First-principles data

Q: What does r2SCAN with semicore states give for an O atom (bonded to 3 Ga at 1.83 to 1.95 Å) in amorphous oxide of In and Ga in the atomic ratio 1:5 (defect-free, quenched sample 4) (remark: such values missed their lab check; a learned potential made the glass)?
A: The C_Q(¹⁷O) is 5.44 MHz.

Task: estimate the LAK on r2SCAN geometries result for an O atom (bonded to 4 In; 2.71 Å from the defect) at interstitial H (charge -1; as a hydroxyl; nearest metals In at 2.3 Å, In at 2.6 Å, In at 2.7 Å, In at 2.9 Å and In at 3.0 Å) in a-In<sub>2</sub>O<sub>3</sub> (remark: such values missed their lab check; a learned potential made the glass; metals trap two of the electrons, and in HSE06 such forms are almost never as stable as charge +1; includes a lasting rearrangement of the glass).
Answer: C_Q(¹⁷O) -2.24 MHz

Q: What does LAK on r2SCAN geometries give for an O atom (bonded to 3 In and 1 Zn; to 2 In and 2 Zn without the defect; 2.78 Å from the defect) at two interstitial H from a split H2 (charge 0; as one H on metal and a hydroxyl; the metals nearest to either H are Zn at 1.6 Å, Zn at 1.9 Å, Ga at 2.3 Å, Zn at 2.5 Å and In at 2.7 Å) in amorphous In-Ga-Zn oxide (In:Ga:Zn = 3:1:2) (remark: such values missed their lab check; a learned potential made the glass; includes a lasting rearrangement of the glass; the sign means little, as η is near 1)?
A: The C_Q(¹⁷O) is 1.63 MHz.

Q: What does LAK on r2SCAN geometries give for an O atom (bonded to 1 In and 3 Zn; 2.93 Å from the defect) at an O vacancy with one H 2.7 Å away (charge -1; as H on metal; the missing O was bonded to 1 In, 1 Ga and 1 Zn; the metals nearest to the vacant site are Ga at 1.6 Å, Zn at 1.7 Å, In at 2.3 Å, Zn at 3.2 Å and Zn at 3.7 Å) in amorphous In-Ga-Zn-O (In:Ga:Zn = 5:1:6) (remark: such values missed their lab check; a learned potential made the glass; it may ionize in a larger cell; metals trap two of the electrons, and in HSE06 such forms are almost never as stable as charge +1)?
A: The C_Q(¹⁷O) is 1.25 MHz.

Task: estimate the DFT-r2SCAN result for an O atom (bonded to 3 In and 1 Zn; 3.58 Å from the defect) at an O vacancy holding one H (charge -1; as H on metal; the missing O was bonded to 1 In, 1 Ga and 1 Zn; nearest metals In at 1.8 Å, Zn at 2.1 Å, Ga at 2.3 Å, In at 3.2 Å and In at 3.3 Å) in amorphous In-Ga-Zn-O (In:Ga:Zn = 2:3:1) (remark: such values missed their lab check; a learned potential made the glass; it may ionize in a larger cell; metals trap two of the electrons, and in HSE06 such forms are almost never as stable as charge +1; includes a lasting rearrangement of the glass).
Answer: C_Q(¹⁷O) -2.07 MHz and quadrupolar asymmetry parameter η<sub>Q</sub> 0.24

Task: estimate the r2SCAN with semicore states result for an O atom (bonded to 1 In and 2 Ga at 1.82 to 2.08 Å) in amorphous oxide of In and Ga in the atomic ratio 1:2 (defect-free, quenched sample 3) (remark: such values missed their lab check; a learned potential made the glass).
Answer: C_Q(¹⁷O) 4.34 MHz

Q: What does HSE06 on r2SCAN geometries give for an O atom (bonded to 3 Ga; 3.45 Å from the defect) (the lower in coupling of 2 such) at an O vacancy with one H 2.4 Å away (charge -1; as H on metal; the missing O was bonded to 4 Ga; the metals nearest to the vacant site are Ga at 1.2 Å, Ga at 1.5 Å, Ga at 3.2 Å, Ga at 3.4 Å and Ga at 3.4 Å) in a-Ga<sub>2</sub>O<sub>3</sub> (remark: such values missed their lab check; a learned potential made the glass; metals trap two of the electrons)?
A: The C_Q(¹⁷O) is 4.47 MHz.

Q: What does DFT-r2SCAN give for an O atom (bonded to 2 In and 1 Ga; to 2 In and 2 Ga without the defect; 3.11 Å from the defect) at an O vacancy holding one H (charge -1; as H on metal; the missing O was bonded to 1 Ga and 3 Zn; nearest metals Zn at 1.6 Å, Zn at 1.8 Å, Ga at 1.9 Å, Zn at 2.0 Å and In at 3.4 Å) in a-InGaZnO<sub>4</sub> (remark: such values missed their lab check; a learned potential made the glass; metals trap two of the electrons, and in HSE06 such forms are almost never as stable as charge +1; the sign means little, as η is near 1)?
A: The C_Q(¹⁷O) is -3.70 MHz and the quadrupolar asymmetry parameter η<sub>Q</sub> is 0.98.

Task: estimate the HSE06 on r2SCAN geometries result for an O atom (of a hydroxyl; neighbours Zn at 2.07 Å (which has 4 O), Zn at 2.09 Å (4 O), Zn at 2.20 Å (4 O); H at 0.976 Å; 0.98 Å from the defect) at interstitial H (charge -1; as a hydroxyl; nearest metals Zn at 2.5 Å, Zn at 2.6 Å, Zn at 2.6 Å, In at 2.7 Å and In at 2.7 Å) in amorphous oxide of In and Zn in the atomic ratio 1:2 (remark: such values missed their lab check; a learned potential made the glass; it may ionize in a larger cell; metals trap two of the electrons, and in HSE06 such forms are almost never as stable as charge +1; includes a lasting rearrangement of the glass).
Answer: C_Q(¹⁷O) -5.96 MHz and quadrupolar asymmetry parameter η<sub>Q</sub> 0.26

Task: estimate the DFT-r2SCAN result for an O atom (of a hydroxyl; neighbours Ga at 1.87 Å (which has 4 O), Ga at 1.89 Å (5 O); H at 1.016 Å; 1.02 Å from the defect) at interstitial H (charge +1; as a hydroxyl; nearest metals Ga at 2.3 Å, Ga at 2.6 Å, In at 2.7 Å, Ga at 2.8 Å and In at 3.0 Å) in amorphous In-Ga-Zn oxide (In:Ga:Zn = 1:2:1) (remark: such values missed their lab check; a learned potential made the glass).
Answer: C_Q(¹⁷O) 6.29 MHz and quadrupolar asymmetry parameter η<sub>Q</sub> 0.56

Task: estimate the HSE06 on r2SCAN geometries result for an O atom (bonded to 2 In and 1 Zn; 2.22 Å from the defect) at an O vacancy (charge +2; the missing O was bonded to 2 In and 2 Zn; nearest metals Zn at 2.1 Å, In at 2.2 Å, In at 2.4 Å, Zn at 3.1 Å and In at 3.8 Å) in amorphous In-Ga-Zn-O (In:Ga:Zn = 3:1:1) (remark: such values missed their lab check; a learned potential made the glass).
Answer: C_Q(¹⁷O) 6.03 MHz

Q: What does LAK on r2SCAN geometries give for an O atom (bonded to 1 In and 2 Ga at 1.82 to 2.16 Å) in amorphous In-Ga-Zn-O (In:Ga:Zn = 1:4:1) (defect-free, quenched sample 7) (remark: such values missed their lab check; a learned potential made the glass)?
A: The C_Q(¹⁷O) is 4.53 MHz.

Task: estimate the LAK on r2SCAN geometries result for an O atom (bonded to 3 In and 1 Ga at 1.92 to 2.24 Å) in amorphous In-Ga oxide (In:Ga = 2:1) (defect-free, quenched sample 3) (remark: such values missed their lab check; a learned potential made the glass).
Answer: C_Q(¹⁷O) 2.03 MHz

Task: estimate the DFT-r2SCAN result for an O atom (bonded to 4 Zn; 3.68 Å from the defect) at interstitial H (charge +1; as a hydroxyl; nearest metals Zn at 2.2 Å, Zn at 2.4 Å, Zn at 2.5 Å, Zn at 2.6 Å and Zn at 3.0 Å) in amorphous oxide of In and Zn in the atomic ratio 1:5 (remark: such values missed their lab check; a learned potential made the glass; includes a lasting rearrangement of the glass).
Answer: C_Q(¹⁷O) 4.19 MHz and quadrupolar asymmetry parameter η<sub>Q</sub> 0.25

Q: What does r2SCAN with semicore states give for an O atom (bonded to 2 In and 2 Ga at 1.94 to 2.36 Å) in amorphous oxide of In and Ga in the atomic ratio 3:1 (defect-free, quenched sample 8) (remark: such values missed their lab check; a learned potential made the glass)?
A: The C_Q(¹⁷O) is -4.11 MHz.

Task: estimate the HSE06 on r2SCAN geometries result for an O atom (bonded to 3 In and 1 Ga; 3.56 Å from the defect) at an O vacancy with one H 2.6 Å away (charge -1; as H on metal; the missing O was bonded to 3 In; the metals nearest to the vacant site are In at 1.7 Å, In at 1.8 Å, In at 2.3 Å, In at 3.1 Å and Ga at 3.4 Å) in amorphous In-Ga-Zn-O (In:Ga:Zn = 2:1:1) (remark: such values missed their lab check; a learned potential made the glass; it may ionize in a larger cell; metals trap two of the electrons, and in HSE06 such forms are almost never as stable as charge +1).
Answer: C_Q(¹⁷O) 1.97 MHz

Q: What does LAK on r2SCAN geometries give for an O atom (bonded to 1 In, 1 Ga and 1 Zn at 1.82 to 2.26 Å) in amorphous In-Ga-Zn-O (In:Ga:Zn = 1:1:2) (defect-free, quenched sample 7) (remark: such values missed their lab check; a learned potential made the glass)?
A: The C_Q(¹⁷O) is 5.11 MHz.

Task: estimate the HSE06 on r2SCAN geometries result for an O atom (bonded to 3 Ga; 2.64 Å from the defect) (the lower in coupling of 2 such) at an O vacancy holding one H (charge +1; as H on metal; the missing O was bonded to 2 Ga and 1 Zn; nearest metals Zn at 1.7 Å, Ga at 1.8 Å, Ga at 3.1 Å, Ga at 3.3 Å and Ga at 3.3 Å) in amorphous Ga-Zn oxide (Ga:Zn = 2:1) (remark: such values missed their lab check; a learned potential made the glass).
Answer: C_Q(¹⁷O) 4.74 MHz

Q: What does DFT-r2SCAN give for an O atom (bonded to 3 In and 1 Ga; to 2 In and 2 Ga without the defect; 2.36 Å from the defect) at an O vacancy (charge +2; the missing O was bonded to 3 In; nearest metals In at 2.3 Å, In at 2.5 Å, In at 2.8 Å, In at 3.0 Å and In at 3.1 Å) in amorphous In-Ga-Zn-O (In:Ga:Zn = 4:1:1) (remark: such values missed their lab check; a learned potential made the glass)?
A: The C_Q(¹⁷O) is 3.34 MHz and the quadrupolar asymmetry parameter η<sub>Q</sub> is 0.74.

Q: What does LAK on r2SCAN geometries give for an O atom (bonded to 4 Zn; 3.06 Å from the defect) at interstitial H (charge -1; as H on metal; nearest metals Zn at 1.6 Å, Zn at 1.7 Å, Zn at 2.9 Å, Zn at 3.1 Å and Ga at 3.2 Å) in amorphous oxide of Ga and Zn in the atomic ratio 1:2 (remark: such values missed their lab check; a learned potential made the glass; usually not the lowest form at this charge; the sign means little, as η is near 1)?
A: The C_Q(¹⁷O) is 2.51 MHz.

Q: What does LAK on r2SCAN geometries give for an O atom (bonded to 4 Zn at 1.94 to 2.05 Å) in amorphous In-Zn oxide (In:Zn = 1:3) (defect-free, quenched sample 7) (remark: such values missed their lab check; a learned potential made the glass)?
A: The C_Q(¹⁷O) is 2.11 MHz.

Task: estimate the HSE06 on r2SCAN geometries result for an O atom (bonded to 2 Ga and 1 Zn; 3.95 Å from the defect) at an O vacancy with one H 3.8 Å away (charge -1; as H on metal; the missing O was bonded to 3 Ga; the metals nearest to the vacant site are Ga at 1.4 Å, In at 2.1 Å, Zn at 2.4 Å, Ga at 3.3 Å and Ga at 3.4 Å) in amorphous In-Ga-Zn-O (In:Ga:Zn = 1:3:2) (remark: such values missed their lab check; a learned potential made the glass; metals trap two of the electrons, and in HSE06 such forms are almost never as stable as charge +1).
Answer: C_Q(¹⁷O) 4.97 MHz

Q: What does LAK on r2SCAN geometries give for an O atom (bonded to 2 In and 2 Zn at 1.97 to 2.23 Å) in amorphous oxide of In and Zn in the atomic ratio 2:1 (defect-free, quenched sample 5) (remark: such values missed their lab check; a learned potential made the glass)?
A: The C_Q(¹⁷O) is -2.06 MHz.

Task: estimate the HSE06 on r2SCAN geometries result for an O atom (bonded to 1 In and 2 Ga; 2.99 Å from the defect) at an O vacancy (charge 0; the missing O was bonded to 3 Ga; nearest metals Ga at 1.4 Å, Ga at 1.9 Å, Ga at 2.3 Å, In at 3.4 Å and Ga at 3.7 Å) in amorphous oxide of In and Ga in the atomic ratio 1:1 (remark: such values missed their lab check; a learned potential made the glass).
Answer: C_Q(¹⁷O) 5.17 MHz